Calculated properties

## Au2MgInSn in P-6m2, no. 187
SCAN results
remark: doubtful: it includes the strain energy of another functional's geometry
ΔHf: -0.49 eV/atom

## HfGeO4 in P-4m2
DFT (LDA) results
calculated VBM–CBM gap: 0.89 eV

## Ru2MnPt3Ni2 in Cmmm, no. 65
DFT (LDA) results
DOS within ~0.2 eV of EF: 1.515 states/eV per atom
spin polarisation near the Fermi level: -0.24 %
maximum local spin moment: 2.401 μ_B

## InGe2TaTe8 in Cm, no. 8, +0.75% uniaxial strain along [010]
PBE+D3(BJ) results
DOS within ~0.4 eV of EF: 0.324 states/eV per atom
elastic strain energy: 0.206 meV/atom
uniaxial normal stress (compression negative): 0.436 GPa

## ordered In0.25Ga0.75Te in P3m1, no. 156, +2% uniaxial strain along [1-100]
PBE+D3(BJ) results
lattice parameter a: 4.196 Å
unit-cell parameter c: 16.69 Å
theoretical density: 5.511 g/cm3
mean NN distance: 2.632 Å
smallest first-neighbour distance of indium: 2.616 Å
d_max from In to its first coordination shell: 2.829 Å

## CaB6 in Pm-3m, no. 221, -0.75% uniaxial strain along [001]
DFT (r2SCAN) results
theoretical density: 2.475 g/cm3
mean NN distance: 1.861 Å
smallest first-neighbour distance of boron: 1.656 Å
d_max from B to its first coordination shell: 1.746 Å
average lateral strain: 0.008 %
measured: unstrained CaB6 (cubic, Pm-3m): density 2.49 g/cm³

## ZrCo6Ge6 in P6/mmm, no. 191, -0.8% biaxial strain in the (11-20) plane
WC results
calculated VBM–CBM gap: 0.00 eV

## Ti4W3IrSi8 in Pm, at 12 GPa
DFT-PBEsol results
DOS within ~0.4 eV of EF: 0.588 states/eV per atom

## TiMo7 in P2/m, no. 10
EAM (force field) results
remark: without LO-TO splitting
highest Γ-point phonon frequency: 308 cm⁻¹

## HfW3S4O4 in Cmmm, no. 65
DFT-PBE results
volume per atom: 15.2 Å^3/atom

## MgZn3O4 in I-42m, +1.5% biaxial strain in the (001) plane
DFT-PBE results
remark: doubtful
mean electronic dielectric constant ε∞: 4.364
polarization-averaged long-wavelength refractive index: 2.089

## SnSi2CGe2 in Imm2
DFT-PBEsol results
lattice parameter a: 3.614 Å
cell parameter along the b axis: 3.837 Å
unit-cell parameter c: 16.45 Å
theoretical density: 4.835 g/cm3
mean NN distance: 2.226 Å
smallest first-neighbour distance of tin: 2.262 Å